DFT results

DD-PBE0 run on PtRb₂Te₂ [C2/m], Li-for-Pt substitution, 1 in 7 (remark: doubtful) finished: total magnetic moment per cell = 1 μ_B
BEEF-vdW run on S₅TeZn₆ [R3], neutral Zn-site vacancy (site 1 of 4), 24-atom cell (remark: doubtful: the moment doesn't fit the electron count, so bands are partly filled on this k-mesh) finished: total magnetic moment per cell = 1.405 μ_B, maximum local spin moment = 0.288 μ_B
r2SCAN+rVV10 run on pyrite-type PbO2 [Pa-3], Sc substituting for Pb, 1 in 8 finished: total magnetic moment per cell = 1 μ_B, maximum local spin moment = 0.120 μ_B
r2SCAN run on LaNi4Cu [P-6m2], neutral Cu vacancy, 36-atom cell (remark: doubtful: two programs disagree under PBEsol) finished: total magnetic moment per cell = 6.521 μ_B